Calculations on N substituting for C (next to 1 Si) in GeSi2C2Sn [P3m1] (25% N) with LDA (remark: doubtful) yield an average DOS within approximately ±0.4 eV of the Fermi level of 0.143 states/eV per atom.

With PBEsol, we obtain for Al1 Ga1 Ni12 Si2 [I4/mmm] (remark: doubtful) an average DOS within approximately ±0.4 eV of the Fermi level of 0.715 states/eV per atom.

With PBEsol, we obtain for the neutral V(Ge) defect in Ge1 Pd1 Pt1 Si1 [Pmc2_1] (32-atom cell) an average DOS within approximately ±0.4 eV of the Fermi level of 0.255 states/eV per atom.

With PBE, we obtain for the neutral V(Co) defect (12-fold site) in B6 Co21 Zr2 [Fm-3m] (29-atom cell) an average DOS within approximately ±0.4 eV of the Fermi level of 1.010 states/eV per atom, a spin polarisation near the Fermi level of -48.48 %, a net spin magnetization integrated over the cell of 18.66 μ_B and a largest on-site spin moment of 1.286 μ_B.

Calculations on the Cu(Co) defect in Al7 Co1 [P-6m2] (1 in 4) with r2SCAN yield an average DOS within approximately ±0.4 eV of the Fermi level of 0.387 states/eV per atom, a spin polarisation near the Fermi level of -5.80 %, a net spin magnetization integrated over the cell of 2.199 μ_B and a largest on-site spin moment of 0.912 μ_B.

Calculations on the neutral N(i) defect in tetragonal tungsten disilicide [I4/mmm] (27-atom cell) with PBE yield an average DOS within approximately ±0.4 eV of the Fermi level of 0.162 states/eV per atom.

With PBE, we obtain for Al4 Cu1 Pt1 [I422] an average DOS within approximately ±0.4 eV of the Fermi level of 0.377 states/eV per atom.

With PBE, we obtain for the N(O) defect in layered LiTiO2 (1 in 14) an average DOS within approximately ±0.4 eV of the Fermi level of 0.396 states/eV per atom.

With optB88-vdW, we obtain for the Sb(Sn) defect in P1 Sn1 Sr1 [P4/nmm] (25% Sb) (remark: doubtful) an average DOS within approximately ±0.4 eV of the Fermi level of 0.286 states/eV per atom.

With LDA, we obtain for O6 Ru1 Sr2 Ti1 [I4/m] an average DOS within approximately ±0.4 eV of the Fermi level of 0.462 states/eV per atom, a spin polarisation near the Fermi level of -5.17 % and a largest on-site spin moment of 0.359 μ_B.

With r2SCAN, we obtain for Ge1 Sn1 [P2_1/m] an average DOS within approximately ±0.4 eV of the Fermi level of 0.072 states/eV per atom.

Calculations on the S(N) defect in δ′-niobium mononitride (1 in 18) with revPBE yield an average DOS within approximately ±0.4 eV of the Fermi level of 0.232 states/eV per atom.

Calculations on N3 Nb1 Ti2 [I4/mmm] with PBE yield an average DOS within approximately ±0.4 eV of the Fermi level of 0.426 states/eV per atom.

With PBEsol, we obtain for the neutral Si(Co) defect (site 1 of 2) in Ca1 Co4 Si4 Zr1 [C2/m] (30-atom cell) an average DOS within approximately ±0.4 eV of the Fermi level of 0.579 states/eV per atom.

Calculations on a neutral Al-on-Zn antisite in ZnAl [R-3m] (50-atom cell) with PBE (remark: doubtful: the k-mesh, or the interpolation on it, may be too coarse) yield an average DOS within approximately ±0.4 eV of the Fermi level of 0.318 states/eV per atom.

Calculations on the neutral V(O) defect in NbO (niobium monoxide) [Pm-3m] (24-atom cell) with PBE yield an average DOS within approximately ±0.4 eV of the Fermi level of 0.413 states/eV per atom.